DFT results

Na2RaSnSe4 in No. 121 was studied in mBEEF, where its hole eff. mass (directional harmonic avg.) equals 1.242 m_0.

Within MGGAC, Ra2MgSeO6 in Fm-3m is found to have an average electron effective mass of 0.31 m_0.

Zn2Y2Cu2As3P in No. 8 was studied in PBEsol, where its lowest ω_opt(Γ) (< 0 if imaginary) equals 65.55 1/cm.

GaIn4As3Sb2 in R3m was studied in r2SCAN, where its unit-cell edge length a equals 4.386 angstrom, its unit-cell parameter c equals 53.81 angstrom, its D_calc equals 5.540 g/cm^3 and its average nearest-neighbour interatomic distance equals 2.628 angstrom.

Within optB88-vdW, Ti6NbV2Zn3 in No. 65 is found to have an E_f of -0.10 eV atom⁻¹.

Within SevenNet-l3i5 (machine-learned potential), Lu2PtO2 in No. 139 is found to have a Voigt–Reuss–Hill shear modulus of 29.98 GPa, a VRH Young's modulus of 80.07 GPa, a single-crystal elastic constant C11 of 152.7 GPa, a single-crystal elastic constant C12 of 83.43 GPa, a single-crystal elastic constant C13 of 43.43 GPa and a single-crystal elastic constant C33 of 109.3 GPa.

La2TiNbGe2 in No. 115 ((001) in-plane biaxial strain of +2%) was studied in HISS, where its lowest ω_opt(Γ) (< 0 if imaginary) equals 82.50 1/cm.

ScCoNi2B2 in Cccm was studied in r2SCAN, where its theoretical Eg equals 0.00 eV.

TaSn in I4/mmm was studied in PBEsol, where its phonon resistivity ρph perpendicular to c at room temperature equals 30.27 μΩ-cm, its c-axis electron-phonon resistivity at room temperature equals 105.9 μΩ-cm, its λep equals 0.664 and its electron MFP at room temperature equals 3.618 nm.

Within PBEsol, Sc2ZrN3 in P-3m1 is found to have a lowest ω_opt(Γ) (< 0 if imaginary) of 165.6 1/cm, a phonon resistivity ρph perpendicular to c at room temperature of 13.47 μΩ-cm, a c-axis electron-phonon resistivity at room temperature of 24.58 μΩ-cm, a λep of 0.367 and an electron MFP at room temperature of 10.58 nm.

Ca4ZnAg in No. 97 was studied in PET-OMat-S (machine-learned potential) (remark: doubtful: the cell and its end members may not have kept one structure), where its ΔE_mix vs. I4/mcm Ca2Ag and I4/mcm Ca2Zn equals 6.168 meV per atom.

VWMo2Si8 in No. 47 was studied in r2SCAN, where its bulk resistivity at room temperature equals 29.1 μΩ-cm.

Within PBEsol, NaLu2NbO6 in No. 146 is found to have a cell volume per atom of 13.0 Å³/atom.

Within PBEsol, Ni2PdZn3 in No. 123 is found to have an E_f of -0.35 eV atom⁻¹.

CoI3 in R-3 (at 3 GPa) was studied in vdW-DF-cx, where its lowest ω_opt(Γ) (< 0 if imaginary) equals 72.81 1/cm.

alpha-O was studied in HSE06+D3 (remark: without LO-TO splitting), where its top zone-centre optical mode equals 1733 1/cm.

Within PBEsol, Ba3Mg2As4 in No. 12 (at 1.5 GPa) is found to have a cell volume per atom of 27.8 Å³/atom.

Y2ScInN4 in P4mm (+2% biaxial strain in the (001) plane) was studied in r2SCAN, where its strain energy equals 9.945 meV per atom and its mean in-plane stress (negative in compression) equals 5.887 GPa.

PtPd2 in No. 63 (uniaxial strain ε = -1.5% along [001]) was studied in PBEsol (remark: without LO-TO splitting), where its top zone-centre optical mode equals 226 1/cm.

Within HISS, Cu4TiTe4 in I-42m is found to have a hole eff. mass (directional harmonic avg.) of 0.657 m_0, a Voigt–Reuss–Hill shear modulus of 26.16 GPa, a VRH Young's modulus of 66.66 GPa, a single-crystal elastic constant C11 of 74.57 GPa, a single-crystal elastic constant C12 of 34.10 GPa and a single-crystal elastic constant C13 of 36.86 GPa.

Within HSE06, ZnPbF6 in No. 148 is found to have a theoretical minimum direct band gap of 3.350 eV.

NaYSeTe in No. 24 ((001) in-plane biaxial strain of -1.6%) was studied in PBEsol (remark: doubtful: it relaxed to a cell whose proportions differ from the given one's by over 8%; without LO-TO splitting), where its top zone-centre optical mode equals 235 1/cm.

Within rSCAN, ordered Mg0.75Zn0.25Au in No. 123 (remark: doubtful: it includes the strain energy of another functional's geometry) is found to have an E_f of -0.53 eV atom⁻¹.

Sr2CN2F2 in No. 164 (uniaxial strain ε = -1% along [1-100]) was studied in optB88-vdW, where its lowest ω_opt(Γ) (< 0 if imaginary) equals 66.89 1/cm.